First-principles data

When Br at the C position (BrC) in AlTi₃C [R-3m] (site fraction 1/7) is calculated with HSE03, the near-Fermi-level density of states (DOS, window half-width ≈ 0.4 eV) is 0.620 states/eV per atom.
We ran PBEsol on a neutral Ni antisite on the Ge site (NiGe) in NiLaGeN [P4/nmm] (calculated in a cell of 32 atoms) and found that its near-Fermi-level density of states (DOS, window half-width ≈ 0.4 eV) is 0.503 states/eV per atom.